First-principles data

Task: estimate the MACE-MPA-0 (machine-learned potential) result for GaAl2PAs2 in C2/m.
Answer: atomic volume 18 Å³/atom

Q: What does MACE-MPA-0 (machine-learned potential) give for Ti2Pt3 intermetallic in Cmcm?
A: The atomic volume is 16 Å³/atom.